crystal  symmetry  functional  result
Lu2NaO4Rb  P6_3/mmc, #194  HSE06  calculated smallest direct band-gap energy E_g,dir 5.31 eV; calculated band gap including spin-orbit coupling 5.27 eV
PdTi4Te8  P3m1  r2SCAN  magnetic moment 0.0 μ_B/atom
Ca8Ga12O25(O2)  R3m  HSE06  formation energy -2.3 eV/atom
Ac2AlInO6  R-3, #148  r2SCAN  formation energy -3.2 eV/atom